DFT results

[optB88-vdW//rev-vdW-DF2] atomic P adsorbed on Al/Ru-terminated RuAl(110) (remark: the same calculation in rev-vdW-DF2 missed its lab check): formation energy with PH3(g) and H2(g) as reference states = -1.94 eV
[r2SCAN+rVV10] an O vacancy near the interface of amorphous HfO2 on monolayer WSe2, 6.3 Å into the amorphous HfO2 from interface 1, at a site bonded to 3 Hf, Fermi level at the VBM of monolayer WSe2, against O2 molecules (remark: one site in one model; not checked against measurements): defect formation energy in charge state +1 = 4.92 eV, defect formation energy in charge state 0 = 6.80 eV
[r2SCAN+rVV10//rev-vdW-DF2] SiH3SiH2SiH2 on Co/Si-terminated CoSi(100) at an EtCp precoverage of 1.9 per nm², cell cross-section 1.56 nm^2 (remark: the same calculation in rev-vdW-DF2 missed its lab check on clean surfaces; the slab's lower magnetic state isn't used): formation energy with SiH4(g) and H2(g) as reference states = -3.57 eV
[r²SCAN] vacant Al site near the interface of Si3N4 on both polar faces of Al0.25Ga0.75N, 3.9 Å into the Al0.25Ga0.75N from interface 2, the N face, (000-1), of Al0.25Ga0.75N against Si3N4, at a site bonded to 4 N, Fermi level at the VBM of Al0.25Ga0.75N, against fcc Al (remark: one site in one model; not checked against measurements): defect formation energy in charge state +1 = 8.54 eV, defect formation energy in charge state 0 = 9.11 eV, defect formation energy in charge state -1 = 10.23 eV
[HISS] interstitial F in amorphous In-Ga-Zn-O with an In:Ga:Zn atomic ratio of 2:1:2, site where it relaxes to a fluoride ion in the -1 charge state, F coordinated to two Zn (1.94, 2.15 Å) and one In (2.36 Å), Fermi level at the CBM, referenced to ½F2 (remark: a learned potential made the glass; not checked against measurements; one site in one model; includes a lasting rearrangement of the glass): formation energy in charge state -1 = -4.04 eV
[DD-PBE0] H at an interstitial site in amorphous In-Ti oxide (In:Ti = 5:1 at. ratio), mean over sites, Fermi level at the conduction band minimum, against ½H2 (remark: a learned potential made the glass; not checked against measurements; single trapped electrons weren't searched, and may be lower in hybrids; some of its traps are shallow in r2SCAN, and may ionise in a larger cell): formation energy in charge state -1 = 0.13 eV
[RPBE//rev-vdW-DF2] cyclo-CCH2CH2CHCCH2CHCH_ads at the Rh(100) surface (remark: the same calculation in rev-vdW-DF2 missed its lab check): formation energy with CH4(g) and H2(g) as reference states = 9.35 eV
[HISS] interstitial O near the interface of Al2O3 on cation-terminated In0.5Ga0.5As(001), 0.7 Å into the In0.5Ga0.5As from interface 2, the lower cation-terminated (001) face of In0.5Ga0.5As against Al2O3, bonded to 1 As + 1 In at charge +2, bonded to 1 Al + 1 Ga + 1 In at charge -2, Fermi level at the VBM of In0.5Ga0.5As, against O2 molecules (remark: one site in one model; not checked against measurements): defect formation energy in charge state +2 = -0.47 eV, defect formation energy in charge state +1 = -0.99 eV, defect formation energy in charge state 0 = -1.47 eV
[optB88-vdW//rev-vdW-DF2] CH2OH adsorbed on Mo(321) with an F precoverage of 10.8 nm⁻², cell cross-section 1.11 nm^2 (remark: the same calculation in rev-vdW-DF2 missed its lab check on clean surfaces): formation energy relative to CH4(g), H2O(g) and H2(g) = 1.35 eV, change in adsorption energy relative to the clean surface (positive = weaker binding) = 1.06 eV
[optB88-vdW//rev-vdW-DF2] Ir(CH2CHCH2)(CH2CHCH)* on Al/Ir-terminated IrAl(110) precovered with 5.9 AlCl/nm², cell cross-section 1.02 nm^2 (remark: the same calculation in rev-vdW-DF2 missed its lab check on clean surfaces; the layer rearranges into a higher form than its reference, and a lower one may exist; an adsorbed state may be short-lived): E_f [reference phases: Ir(s), CH4(g), H2(g)] = 7.80 eV, change in adsorption energy relative to the clean surface (positive = weaker binding) = 2.81 eV
[HSE06 (relaxed in HSE06)] O2_i molecule in a-In-Ga-Zn-O at an In:Ga:Zn atomic ratio of 3:1:2, at a site beside a void where it rests at charge 0 as a triplet O2 molecule, O–Zn bonds of 2.27 Å and 2.13 Å, Fermi level at the conduction band minimum, against O2 gas (remark: a learned potential made the glass; not checked against measurements, and a related check on crystals missed; without dispersion; one site in one model; includes a lasting rearrangement of the glass): formation energy in charge state -1 = 0.47 eV, formation energy in charge state -2 = 0.17 eV
[HISS] V_O defect in the interface region of a-La2O3 on a-HfO2, 0.4 Å from interface 2 in a-HfO2, coordinated by 3 Hf and 1 La, EF at the a-La2O3 VBM, chemical potential referenced to O2 molecules (remark: one site in one model; not converged with the cell's size; not checked against measurements): defect formation energy in charge state +1 = 2.71 eV, defect formation energy in charge state -2 = 16.49 eV